Simulation summary

Formula & Case & Functional & Remark & Result \\
\hline
single Cr atom on suspended pristine single-layer 1H-WSe$_{2}$, 2% biaxial tension applied & - & rev-vdW-DF2 on r2SCAN+rVV10 geometries & not checked against measurements; assumes that the spin changes freely & penetration barrier through the sheet from the landing site 0.79 eV \\
one selenium atom on free-standing monolayer hexagonal BN with a Stone–Wales defect & relaxed defect with distinct sides, one designated upper & RPBE-D3(0) on r2SCAN+rVV10 geometries & r2SCAN+rVV10 missed the one such barrier measured; bonds of the sheet break open; new bonds form within the sheet; a lower site may be missing; the atom heals the defect; the atom probably desorbs more easily than it passes; partly strain, at r2SCAN+rVV10's lattice constant & barrier to pass through the sheet from where it lands, from above 3.88 eV; bottom-to-top penetration barrier from the landing site 3.88 eV \\
one vanadium atom on an unsupported 1H-MoSe$_{2}$ monolayer with two neighbouring columns of selenium removed & - & HSE06+rVV10 on r2SCAN+rVV10 geometries & not checked against measurements; leaving the opening costs more & penetration barrier through the sheet from the landing site 0.60 eV; penetration barrier through the sheet from the most stable site 0.89 eV \\
one Mn atom on free-standing pristine monolayer h-BN, at 6% biaxial tension & - & r2SCAN+rVV10 & not checked against measurements; assumes that the spin changes freely & penetration barrier through the sheet from the landing site 2.86 eV \\
one Sc atom on free-standing pristine monolayer GaSe & - & r2SCAN+rVV10 & not checked against measurements; a trap on the path costs more to leave & penetration barrier through the sheet from the landing site 0.75 eV \\
Sr adatom on free-standing 1L 1H-WS$_{2}$ with one top-face S atom exchanged for O & - & RPBE on r2SCAN+rVV10 geometries & not checked against measurements; assumes that the spin changes freely & penetration barrier from above, relative to the landing site 8.45 eV; activation energy for passing through the sheet from below, starting from the landing site 7.84 eV \\
one Se atom on free-standing graphene with a trivacancy & - & r2SCAN+rVV10 & r2SCAN+rVV10 missed the one such barrier measured; bonds of the sheet break open; only between two bound sites, not for getting free; assumes that the spin changes freely & penetration barrier through the sheet from the landing site 0.92 eV \\
Y adatom on a free-standing InSe monolayer containing a single top-layer Se vacancy & - & rev-vdW-DF2 on r2SCAN+rVV10 geometries & not checked against measurements; may not be converged; a trap on the path costs more to leave; from below, a trap on the path costs more to leave & penetration barrier from above, relative to the landing site 0.70 eV; activation energy for passing through the sheet from below, starting from the landing site 0.61 eV \\